Computed values

Crystal & Symmetry & System & Functional & Remark & Result \\
\hline
gaseous SnOBr2⁺ & - & doublet, cation of: dibromooxotin & ωB97X-D3(BJ) & - & Hirshfeld charge of the tin atom 0.85 e; Hirshfeld charge of the oxygen atom -0.10 e; Hirshfeld charge per Br atom 0.13 e; unpaired spin population on tin from Hirshfeld analysis 0.03; unpaired spin population on oxygen from Hirshfeld analysis 0.97; per-atom Br Hirshfeld spin population 0.00 \\
dimer-reconstructed Si(100)-(2×1) surface with each dimer atom capped by one H & - & etch step (*Si)2(*SiH)SiF + HCl(g) → (*Si)2SiClF + *SiH2 (HCl breaking the Si-Si dimer bond), 1.18 nm² supercell & transition-state theory on ωB97M-V//r²SCAN+rVV10 & r2SCAN+rVV10 missed its lab check on barriers & log10 of the pseudo-first-order rate constant in s⁻¹ per free site, from the gas at 1 Torr and 25 °C -19.2; log10 of the pseudo-first-order rate constant in s⁻¹ per free site, from the gas at 1 Torr and 250 °C -9.6; log10 of the pseudo-first-order rate constant in s⁻¹ per free site, from the gas at 1 Torr and 600 °C -4.4; log10 of the unimolecular rate constant in s⁻¹ at 25 °C, adsorbed state to transition state -13.4; log10 of the unimolecular rate constant in s⁻¹ at 250 °C, adsorbed state to transition state -2.5 \\
orthorhombic TiSi (titanium monosilicide) & Pnma & F_i diffusion, along the [010] axis of most rapid transport, exposed to HF and H2 at 1 bar each, treated as a dilute solid solution with no compound precipitation & r²SCAN + harmonic transition-state theory & not checked against measurements & base-10 logarithm of the permeability in atoms per meter per second at 100 °C -23.1; base-10 logarithm of the permeability in atoms per meter per second at 400 °C -5.0; base-10 logarithm of the permeability in atoms per meter per second at 800 °C 3.4 \\
orthorhombic Si2N2O (disilicon dinitride oxide) & Cmc21 & vacancy on the oxygen sublattice (VO), net charge -2 e & r2SCAN & the vacancy's electrons may be shared out unevenly & net Bader charge of one silicon atom located 1.2 Å from the centre of the defect 1.71 e; net Bader charge of one silicon atom located 1.3 Å from the centre of the defect 1.96 e; q_Bader(N) averaged over 2 atoms 2.5 Å from the defect center -2.30 e; net Bader charge of one nitrogen atom located 2.6 Å from the centre of the defect -2.31 e; net Bader charge of one nitrogen atom located 2.7 Å from the centre of the defect -2.25 e; q_Bader(N) averaged over 2 atoms 2.8 Å from the defect center -2.32 e \\
solid Mo(C6H6)2 & - & molecular crystal, space group Pa-3, 4 formula units per primitive cell, hypothetical packing copied from the Cr analogue & rev-vdW-DF2 & this method missed its lab check on differences between like compounds; the crystal wasn't fully relaxed & ΔZPE of sublimation -2.0 kJ mol⁻¹ \\
reaction Mo((CH3)3CNH)((CH3)3CN)(NH3)* → Mo((CH3)3CNH)((CH3)3CN)(NH2)* + H* on Mo/N-terminated β-Mo2N(001) & - & - & RPBE//rev-vdW-DF2 & this method puts whole depositions too far uphill; the program warned about an electronic state & surface reaction energy ΔE, each adsorbate in its own cell -0.31 eV \\
zinc blende GaN with Ca on 12.5% of the cation sites and Hf on 12.5% of the cation sites & - & stress-free, one quasi-random Ga36Ca6Hf6N48 cell & PBEsol & the same calculation in HSE06 missed its lab check & computed bandgap energy (counting any defect levels) 1.23 eV \\
gaseous ZnMe(tBu) & - & name: (tert-butyl)(methyl)zinc & PBE0-D3(BJ)//ωB97X-D3(BJ) & not checked against measurements & adiabatic ionization energy 7.56 eV \\